First-principles data

Crystal & System & Functional & Remark & Result \\
\hline
Si–Cl bond cleavage by F⁻ in Si(SiH3)3–Cl (a cluster model of halogen-etched silicon) in aqueous solution & 2 further explicit waters, etchant at 1 mol/L, associative path & LC-ωPBE-D3(BJ)/SMD//B3LYP-D4 & this method missed its lab check; no saddle was found, so a constrained structure stands in for it; in ωB97M-V/SMD it lies below a neighboring minimum, so is no barrier from that side & activation free energy from the separated reactants to the first transition state (Si–F bond formation) at 25 °C 28.1 kJ/mol \\
the aqueous cleavage of the Si-N bond of Si(NH2)2-NH in the ring Si(NH2)2NH(SiH2NH)2 (a cluster model of silicon nitride) by F⁻ & 3 further explicit waters, etchant at 1 mol/L, associative path & ωB97M-V/C-PCM//B3LYP-D4 & this method missed its lab check; in ωB97M-V/SMD it lies below a neighboring minimum, so is no barrier from that side & activation free energy from the separated reactants to the first transition state (Si–F bond formation) at 25 °C 52.4 kJ/mol \\
reaction Ge(SiH3)(OH)2-SiH3 + HO2⁻ (aq, Ge-Si cleavage, anion O-O bond kept, SiGe cluster model) & 3 further explicit waters, etchant at 1 mol/L, associative path & ωB97M-V/SMD//B3LYP-D4 & this method missed its lab check; no saddle was found, so a constrained structure stands in for it & activation free energy from the separated reactants to the first transition state (Ge–O bond formation) at 25 °C 25.7 kJ/mol \\
the aqueous cleavage of the Ge-H bond of GeH(SiH3)F-H (a cluster model of SiGe) by HF2⁻ & 3 further explicit waters, etchant at 1 mol/L, associative path & r²SCAN-D4/SMD//B3LYP-D4 & this method missed its lab check; no saddle was found, so a constrained structure stands in for it & activation free energy from the separated reactants to the first transition state (Ge–F bond formation) at 25 °C 27.1 kJ/mol \\
H3PO4-facilitated water attack on cluster-modeled SiO2 (SiF3-OSi(OH)3) with Si-O bond rupture in an aqueous medium & 3 further explicit waters, etchant at 1 mol/L, associative path & ωB97M-V/SMD//B3LYP-D4 & this method missed its lab check; no saddle was found, so a constrained structure stands in for it & activation free energy from the separated reactants to the first transition state (Si–O bond formation) at 25 °C 18.6 kJ/mol \\
hydrolysis of the Si–Ge bond in the SiGe cluster model Si(SiH3)2(OH)-GeH3 by H2O in aqueous solution & 3 further explicit waters, in pure water, direct path with no adduct & r²SCAN-D4/SMD//B3LYP-D4 & this method missed its lab check; in ωB97M-V/SMD it lies below a neighboring minimum, so is no barrier from that side & free energy of TS1 with respect to the isolated reactants at 25 °C (Si–O bond forming, Si–Ge bond breaking, hydrogen transfer) 64.0 kJ/mol; Gibbs energy ΔG of transition state 2 (transfer of hydrogen) relative to the infinitely separated reactants at 25 °C 58.3 kJ/mol \\
wet-etch reaction in which aqueous H3O⁺ hydrolyzes the Si-N bond of SiH2(NH2)-NHSiH3 (a molecular model of polysilazane or H-rich nitride) & 3 further explicit waters, etchant at 1 mol/L, associative path & PBE0-D3(BJ)/SMD//B3LYP-D4 & this method missed its lab check; no saddle was found, so a constrained structure stands in for it & activation free energy from the separated reactants to the first transition state (Si–O bond formation) at 25 °C 1.7 kJ/mol; relative Gibbs energy of TS4 (Si-N bond breaking, 25 °C, separated reactants set to zero) -23.8 kJ/mol \\
aqueous cleavage of the Si-O bond of SiH-O at a corner of the cage Si4O6, whose other corners bear H (a cluster model of hydrogen silsesquioxane) by OH⁻ & 3 further explicit waters, etchant at 1 mol/L, associative path & r²SCAN-D4/SMD//B3LYP-D4 & this method missed its lab check; no saddle was found, so a constrained structure stands in for it & activation free energy from the separated reactants to the first transition state (Si–O bond formation) at 25 °C 40.2 kJ/mol \\
aqueous oxidation of the Si-Si bond of Si(OSiH3)3-SiH3 (a cluster model of silicon under its native oxide) by peracetic acid & 3 further explicit waters, etchant at 1 mol/L, multistep oxidation & PBE0-D3(BJ)/SMD//B3LYP-D4 & this method missed its lab check; in ωB97M-V/SMD it lies below a neighboring minimum, so is no barrier from that side & Gibbs free energy of the first transition state (Si-O bond formation and H transfer) relative to the separated reactants at 25 °C 73.7 kJ/mol \\
aqueous cleavage of the Sb-O bond of Sb(OH)2-OSb(OH)2 (a cluster model of the native oxide of a III-V compound of Sb) by HF with H3O⁺ & 3 further explicit waters, etchant at 1 mol/L, its parts already together, associative path & r²SCAN-D4/SMD//B3LYP-D4 & this method missed its lab check; no saddle was found, so a constrained structure stands in for it & Gibbs free energy of the first transition state (Sb-F bond formation and H transfer) relative to the separated reactants at 25 °C 23.6 kJ/mol; G(TS3, Sb-O breaking) − ΣG(isolated reactants) at 25 °C -7.6 kJ/mol \\
HF-assisted H2O2 oxidation of the Si-Si bond of the Si model cluster Si(SiH3)F2-SiH3 in aqueous solution & 3 further explicit waters, etchant at 1 mol/L, its parts already together, multistep oxidation & LC-ωPBE-D3(BJ)/SMD//B3LYP-D4 & this method missed its lab check; in ωB97M-V/SMD it lies below a neighboring minimum, so is no barrier from that side & Gibbs free energy of the first transition state (Si-O bond formation and H transfer) relative to the separated reactants at 25 °C 36.1 kJ/mol \\
the aqueous cleavage of the Si-F bond of Si(SiH3)3-F (a cluster model of silicon after a halogen's etch) by OH⁻ & 4 further explicit waters, etchant at 1 mol/L, associative path & ωB97M-V/C-PCM//B3LYP-D4 & this method missed its lab check; in ωB97M-V/SMD it lies below a neighboring minimum, so is no barrier from that side & Gibbs free energy of the first transition state (Si-O bond formation and H transfer) relative to the separated reactants at 25 °C 14.2 kJ/mol \\
the aqueous cleavage of the Si-O bond of Si(CH3)2(OH)-OSiH3 (a cluster model of a low-k organosilicate) by water & 3 further explicit waters, in pure water, associative path & r²SCAN-D4/SMD//B3LYP-D4 & this method missed its lab check; in ωB97M-V/SMD it lies below a neighboring minimum, so is no barrier from that side & G(TS1) − ΣG(isolated reactants) at 25 °C (Si–O bond formation and 2 H transfers) 103.2 kJ/mol; ΔG‡ of TS2 (Si–O scission with 2 H transfers, 25 °C) measured from the separated reactants 113.0 kJ/mol \\
aqueous cleavage of the Sb-O bond of Sb(OH)2-OSb(OH)2 (a cluster model of the native oxide of a III-V compound of Sb) by HF & 3 further explicit waters, etchant at 1 mol/L, associative path & r²SCAN-D4/SMD//B3LYP-D4 & this method missed its lab check; in ωB97M-V/SMD it lies below a neighboring minimum, so is no barrier from that side & G(TS1) − ΣG(isolated reactants) at 25 °C (Sb–F bond formation and 2 H transfers) 14.7 kJ/mol \\
aqueous In–P oxidation reaction between Br2 and the InCl2(H2O)–PH2 molecular cluster model of InP & 3 further explicit waters, etchant at 1 mol/L, multistep oxidation & r²SCAN-D4/SMD//B3LYP-D4 & this method missed its lab check; no saddle was found, so a constrained structure stands in for it; includes the metal's uptake of water; the metal may hold too few waters & Gibbs energy of the first transition state relative to the separated reactants (P-Br forms and Br-Br breaks, 25 °C) 27.8 kJ/mol \\
aqueous cleavage of the Si-N bond of SiF3-NHSiH3 (a cluster model of silicon nitride) by water (helped by acetic acid) & 3 further explicit waters, etchant at 1 mol/L, associative path & LC-ωPBE-D3(BJ)/SMD//B3LYP-D4 & this method missed its lab check; no saddle was found, so a constrained structure stands in for it & activation free energy from the separated reactants to the first transition state (Si–O bond formation) at 25 °C 27.4 kJ/mol; relative Gibbs energy of TS4 (Si-N bond breaking, 25 °C, separated reactants set to zero) -0.4 kJ/mol \\
the aqueous cleavage of the Si-Si bond of SiH2-SiH2 in the ring SiH2(SiH2)5 (a cluster model of amorphous silicon) by water & 3 further explicit waters, in pure water, associative path & PBE0-D3(BJ)/SMD//B3LYP-D4 & this method missed its lab check; in ωB97M-V/SMD it lies below a neighboring minimum, so is no barrier from that side & G(TS1) − ΣG(isolated reactants) at 25 °C (Si–O bond formation and 2 H transfers) 107.2 kJ/mol; Gibbs energy ΔG of transition state 3 (involving 2 hydrogen transfers) at 25 °C referenced to the reactants at infinite separation 99.3 kJ/mol \\
cleavage of the In–As bond by H2SO4 in water for the In(OH)2(H2O)-AsH2 cluster model of InAs & 3 further explicit waters, etchant at 1 mol/L, its parts already together, a path on which the metal first binds the new group & LC-ωPBE-D3(BJ)/SMD//B3LYP-D4 & this method missed its lab check; a structure keeps a stray imaginary mode; includes the metal's uptake of water; the metal may hold too few waters & activation free energy from the separated reactants to the first transition state (In–O bond formation) at 25 °C -51.6 kJ/mol \\
cleavage of the Ga–O bond by HBr in water for the Ga(OH)2(H2O)-OGa(OH)2(H2O) cluster model of Ga2O3 & 3 further explicit waters, etchant at 1 mol/L, its parts already together, a path on which the metal first binds the new group & LC-ωPBE-D3(BJ)/SMD//B3LYP-D4 & this method missed its lab check; in ωB97M-V/SMD it lies below a neighboring minimum, so is no barrier from that side; includes the metal's uptake of water; the metal may hold too few waters; forms with a further bridge, which can be much lower, were left out & activation free energy from the separated reactants to the first transition state (Ga–Br bond formation) at 25 °C -15.1 kJ/mol \\
aqueous-phase reaction of NH2O⁻ with GeH2(GeH3)-GeH3 (Ge cluster model) that breaks the Ge-Ge bond & 3 further explicit waters, etchant at 1 mol/L, direct path with no adduct & r²SCAN-D4/SMD//B3LYP-D4 & this method missed its lab check; no saddle was found, so a constrained structure stands in for it & Gibbs free energy of the first transition state (Ge-O bond formation and Ge-Ge bond cleavage) relative to the separated reactants at 25 °C 87.5 kJ/mol \\
aqueous cleavage of the Si-N bond of SiF3-NHSiH3 (a cluster model of silicon nitride) by acetic acid & 3 further explicit waters, etchant at 1 mol/L, associative path & ωB97M-V/SMD//B3LYP-D4 & this method missed its lab check; no saddle was found, so a constrained structure stands in for it; in ωB97M-V/SMD it lies below a neighboring minimum, so is no barrier from that side & activation free energy from the separated reactants to the first transition state (Si–O bond formation) at 25 °C 18.3 kJ/mol \\
the aqueous oxidation of the Si-P bond of SiH2(OH)-PH2 (a cluster model of phosphorus-doped silicon) by H2O2 & 3 further explicit waters, etchant at 1 mol/L, multistep oxidation & ωB97M-V/SMD//B3LYP-D4 & this method missed its lab check; in ωB97M-V/SMD it lies below a neighboring minimum, so is no barrier from that side & Gibbs free energy of the first transition state (Si-O bond formation and H transfer) relative to the separated reactants at 25 °C 75.4 kJ/mol \\
the aqueous cleavage of the Si-N bond of Si(CH3)(OH)2-NHSiH3 (a cluster model of SiCN) by water & 3 further explicit waters, in pure water, associative path & PBE0-D3(BJ)/SMD//B3LYP-D4 & this method missed its lab check; in ωB97M-V/SMD it lies below a neighboring minimum, so is no barrier from that side & Gibbs free energy of the first transition state (Si-O bond formation and H transfer) relative to the separated reactants at 25 °C 93.2 kJ/mol; ΔG‡ of TS2 (Si–N scission with 2 H transfers, 25 °C) measured from the separated reactants 89.2 kJ/mol \\
B-O bond-breaking reaction of water with the borosilicate glass model BF2-OSi(OH)3 in aqueous solution (aided by H3PO4) & 3 further explicit waters, etchant at 1 mol/L, associative path & LC-ωPBE-D3(BJ)/SMD//B3LYP-D4 & this method missed its lab check; no saddle was found, so a constrained structure stands in for it; in ωB97M-V/SMD it lies below a neighboring minimum, so is no barrier from that side & activation free energy from the separated reactants to the first transition state (B–O bond formation) at 25 °C 13.5 kJ/mol \\